Within MACE-MPA-0 (machine-learned potential), CaAg2Sn3 (P6/mmm, no. 191) is found to have a wavenumber of the lowest-lying optical phonon at the Brillouin zone centre (negative if imaginary) of -42.80 cm⁻¹. Ca2PCl (R-3m, no. 166) was studied in GGA-PBEsol, where its atomic volume equals 25 A^3/atom. Within MACE-MPA-0 (machine-learned potential), GaBiTeSe (Cm, no. 8) is found to have a shear modulus (VRH average) of 13.54 GPa, a modulus of elasticity (Hill average) of 34.74 GPa, a highest zone-center phonon frequency of the computed cell of 118.2 cm⁻¹, a mixing enthalpy with respect to R-3m GaBiTe2 and R-3m GaBiSe2 of 8.877 meV per atom, a ν (Hill average) of 0.283 and an isotropic aggregate V_P of 2.574 km/s. Within r2SCAN+D3(BJ), CuC4N2H4Cl2 (C2/m, no. 12) (at 6 GPa) is found to have a largest local spin magnetic moment μ_spin of 0.602 μB. Within LDA+U, dolomite CaMgC2O6 (R-3) is found to have a calculated energy gap of 5.0 eV. TaMoSiC3 (P3m1, no. 156) was studied in HSE, where its formation energy per atom equals 0.2 eV atom⁻¹. Sn3S2Se2Te2 (P3m1, no. 156) was studied in vdW-DF-cx (remark: doubtful: it includes the strain energy of another functional's geometry), where its formation energy per atom equals -0.3 eV atom⁻¹. Ge2S3Te (P3m1) (on the lattice of Hf2S3Te) was studied in TPSS, where its calculated energy gap equals 0.0 eV. H2Pb2SOI2 (Cm, no. 8) was studied in r2SCAN+rVV10, where its wavenumber of the lowest-lying optical phonon at the Brillouin zone centre (negative if imaginary) equals 19.92 cm⁻¹. Within r²SCAN, Na2HfO3 (C2/c) is found to have a m_e* of 0.51 m_e. Zn3Al (C2/m, no. 12) was studied in SevenNet-0 (machine-learned potential) (remark: without LO-TO splitting), where its highest-frequency Γ mode without LO–TO splitting equals 199 cm⁻¹. Within r²SCAN, GaAl4PSb4 (R3m, no. 160) is found to have a calculated energy gap of 0.5 eV.